Computed values

| formula | case | method | q_IAO(Pt) [e] | intrinsic atomic orbital charge on the pyrazole ligand [e] | IAO-derived charge of the aquo ligand [e] | mean IAO partial charge on the OH ligands [e] | highest IAO charge on any H atom [e] |
|---|---|---|---|---|---|---|---|
| [Pt(C3H4N2)(OH)4(H2O)] (solvent: water) | octahedral, singlet, ligand bound by 1 ring N, protonated at ring N; ligand, in any protonation state: pyrazole | ωB97M-V/SMD//B3LYP-D4 with no outer waters | 1.71 | 0.27 | 0.20 | -0.55 | 0.447 |